Calculated properties

SOGGA11 gives V2CoNiSi2 [No. 166] an average DOS within approximately ±0.4 eV of the Fermi level of 0.942 states/eV per atom, a DOS spin polarization near EF of 12.16 % and a maximum local spin moment of 0.514 μB.

rev-vdW-DF2 gives a neutral W-on-Nb antisite (site 3 of 3) in a sheet of Nb3WSe8 (36-atom cell) an average DOS within approximately ±0.4 eV of the Fermi level of 0.550 states/eV per atom.

HSEsol gives As-site Sn (Sn_As) in Pt5NiAs [No. 47] (1 in 4) an average DOS within approximately ±0.4 eV of the Fermi level of 0.372 states/eV per atom, a total magnetization of the cell of 0.000 μB and a maximum local spin moment of 1.577 μB.

GGA-PBEsol gives YbCoNiSi2 [No. 22] (remark: doubtful) an average DOS within approximately ±0.4 eV of the Fermi level of 2.363 states/eV per atom.